compound & space group & system & method & remark & DOS within ~0.2 eV of E$_F$ [states/eV per atom] \\
\hline
Ba2CuZn & P63/mmc & (10-10) surface, 11.6 Å film & GGA-PBEsol & doubtful: the k-mesh, or the interpolation on it, may be too coarse & 0.885 \\